Simulation summary

HfZrGeTiO8 (P2, monoclinic)
functional: r²SCAN
remark: doubtful: it includes the strain energy of another functional's geometry
energy of mixing from HfZr2TiO8 and HfGe2TiO8 in the C222 structure: 14.58 meV/atom